First-principles data

compound, space group, case, theory, remark, result
In4Ga2Se5S, P3m1, -2.4% uniaxial strain along [1-100], B3PW91, -, calculated band gap 1.72 eV
SrCaIrGaO6, Cm, -2% uniaxial strain along [001], PBEsol, doubtful: two programs disagree under PBEsol, density of states within about 0.2 eV of the Fermi level 0.525 states/eV per atom; spin polarisation near the Fermi level -32.96 %